Computed values

Q: What does r²SCAN give for a neutral vacant gallium site (Va(Ga)) in B20 PtGa (Ga-rich)?
A: The formation energy is 1.95 eV.

Task: estimate the r²SCAN result for a neutral Ni vacancy in W4Ni5Pt3 [P2] (Ni-rich).
Answer: formation energy 1.82 eV

Task: estimate the r2SCANh result for a neutral vacant sulfur site (Va(S)) in Li2Mo3S4 [P1] (S-rich).
Answer: formation energy 3.98 eV

Q: What does r²SCAN give for a neutral Sc vacancy in B2 ScAl [Pm-3m] (Sc-rich)?
A: The formation energy is 1.37 eV.

Q: What does r2SCAN+rVV10 give for a neutral O vacancy in α-SnO [P4/nmm] (O-rich)?
A: The formation energy is 4.30 eV.

Task: estimate the r²SCAN result for a neutral Si vacancy in Si39C41 [P-42m] (Si-rich).
Answer: formation energy 5.20 eV

Task: estimate the PBE0 result for a neutral vacant oxygen site (Va(O)) in Li2BeO2 [I-42d] (O-rich).
Answer: formation energy 7.15 eV

Q: What does r2SCAN+rVV10 give for a neutral Al vacancy in AlTe [P63/mmc] (Al-rich)?
A: The formation energy is 1.78 eV.

Task: estimate the r2SCAN+U result for a neutral O vacancy in Rb2CoAs2O7 [P-421m] (O-rich).
Answer: formation energy 2.14 eV

Task: estimate the r²SCAN result for a neutral vacant silicon site (Va(Si)) in Si6C6H7 [Cm] (Si-rich).
Answer: formation energy 0.21 eV

Task: estimate the r²SCAN result for a neutral vacant oxygen site (Va(O)) in Pb3HgRu4O14 [R-3m] (O-rich).
Answer: formation energy 0.47 eV

Q: What does r²SCAN give for a neutral vacant sulfur site (Va(S)) in Ra4CuAsS3 [P4/nmm] (S-rich)?
A: The formation energy is 4.98 eV.

Task: estimate the r²SCAN result for a neutral vacant silver site (Va(Ag)) in BaAgP [P63/mmc] (Ag-rich).
Answer: formation energy 0.24 eV

Q: What does r²SCAN give for a neutral vacant oxygen site (Va(O)) in Ni2AlO4 [Fd-3m] (O-rich)?
A: The formation energy is 2.99 eV.

Task: estimate the r²SCAN result for a neutral vacant nitrogen site (Va(N)) in CeZr2N4 [Pnma] (N-rich).
Answer: formation energy 1.21 eV

Task: estimate the r²SCAN result for a neutral vacant nitrogen site (Va(N)) in Mg3AsN [Cmcm] (N-rich).
Answer: formation energy 2.83 eV

Q: What does r²SCAN give for a neutral vacant lanthanum site (Va(La)) in Ca3LaH9 [P3m1] (La-rich)?
A: The formation energy is 5.44 eV.

Q: What does r²SCAN give for a neutral vacant gallium site (Va(Ga)) in Ga2Zr7N7 [P4/nmm] (Ga-rich)?
A: The formation energy is -0.21 eV.

Task: estimate the r²SCAN result for a neutral Ni vacancy in Tc3NiPd2 [P63/mmc] (Ni-rich).
Answer: formation energy 2.41 eV

Q: What does HSE give for a neutral vacant oxygen site (Va(O)) in Mg2NiW2TeO12 [P2/c] (O-rich)?
A: The formation energy is 2.29 eV.

Task: estimate the r2SCAN+rVV10 result for a neutral Br vacancy in Ag2Cd3Br8 [R-3m] (Br-rich).
Answer: formation energy 3.12 eV

Task: estimate the r²SCAN result for a neutral vacant nickel site (Va(Ni)) in NiPd2Si3 [Pnma] (Ni-rich).
Answer: formation energy 1.86 eV

Q: What does r2SCAN+rVV10 give for a neutral vacant tellurium site (Va(Te)) in KSr7Bi3Te3 [R3] (Te-rich)?
A: The formation energy is 4.57 eV.

Q: What does r2SCAN+rVV10 give for a neutral vacant cadmium site (Va(Cd)) in CdZnP4 [P41] (Cd-rich)?
A: The formation energy is 3.02 eV.

Q: What does r²SCAN give for a neutral vacant oxygen site (Va(O)) in Ba4Nb14O23 [Cmmm] (O-rich)?
A: The formation energy is 6.07 eV.

Task: estimate the r²SCAN result for a neutral vacant lanthanum site (Va(La)) in CaLa2Mg3Ag3As6 [P31m] (La-rich).
Answer: formation energy 6.29 eV

Task: estimate the r²SCAN result for a neutral vacant nitrogen site (Va(N)) in Al10C3N6 [R3m] (N-rich).
Answer: formation energy 4.91 eV

Task: estimate the r2SCAN+rVV10 result for a neutral vacant calcium site (Va(Ca)) in Tl2CaTe2 [R-3m] (Ca-rich).
Answer: formation energy 3.65 eV

Task: estimate the r²SCAN result for a neutral vacant nitrogen site (Va(N)) in MgAl2N2 [R-3m] (N-rich).
Answer: formation energy 4.45 eV

Q: What does HSE06+D3 give for a neutral vacant sulfur site (Va(S)) in HfSnS3 [R-3] (S-rich)?
A: The formation energy is 3.42 eV.

Q: What does r²SCAN give for a neutral vacant oxygen site (Va(O)) in CaTh4(AsO4)6 [P1] (O-rich)?
A: The formation energy is 2.14 eV.

Q: What does r2SCAN+U give for a neutral vacant oxygen site (Va(O)) in Hg4Ti6Ta4O25 [P2] (O-rich)?
A: The formation energy is 0.37 eV.